DFT results

reaction in which H3PO4 cleaves the B–O bond of the borosilicate glass model fragment BF2-OSi(OH)3 in an aqueous medium, 3 added explicit waters, c(etchant) = 1 mol/L, along the associative path; LC-ωPBE-D3(BJ)/SMD//B3LYP-D4 (remark: this method missed its lab check); Gibbs energy of the intermediate relative to the separated reactants (adduct, 25 °C) -36.2 kJ/mol
the aqueous oxidation of the In-As bond of In(OH)2(H2O)-AsH2 (a cluster model of InAs) by H2O2, 3 further explicit waters, etchant at 1 mol/L, multistep oxidation; r²SCAN-D4/SMD//B3LYP-D4 (remark: this method missed its lab check; includes the metal's uptake of water; the metal may hold too few waters); Gibbs energy of the intermediate relative to the separated reactants (with the bond whole and no new group other than water on the metal after the oxidant has split, 25 °C) -272.0 kJ/mol; Gibbs energy of the second transition state relative to the separated reactants (In-As breaks, 25 °C) -267.0 kJ/mol
aqueous WO2(OH)-OWO2OH + H3PO4 reaction (W–O cleavage, WO3 cluster model), explicit solvation by 3 further H2O, 1 mol dm⁻³ etchant, mechanism in which the metal first coordinates the new ligand; ωB97M-V/SMD//B3LYP-D4 (remark: this method missed its lab check; includes the metal's uptake of water; the metal may hold too few waters; forms with a further bridge, which can be much lower, were left out); Gibbs energy of the intermediate relative to the separated reactants (with the bond whole and a new group other than water on the metal, 25 °C) -50.9 kJ/mol; Gibbs energy of the second transition state relative to the separated reactants (W-O breaks, 25 °C) -0.8 kJ/mol; Gibbs energy of the product complex relative to the separated reactants (25 °C) -21.8 kJ/mol
the aqueous cleavage of the Ge-O bond of GeH(GeH3)2-OH (a cluster model of germanium) by F⁻, 3 further explicit waters, etchant at 1 mol/L, associative path; ωB97M-V/SMD//B3LYP-D4 (remark: this method missed its lab check); Gibbs energy of the intermediate relative to the separated reactants (adduct, 25 °C) 47.0 kJ/mol; Gibbs energy of the second transition state relative to the separated reactants (Ge-O breaks and 2 H transfers, 25 °C) 85.5 kJ/mol; Gibbs energy of the product complex relative to the separated reactants (25 °C) 76.9 kJ/mol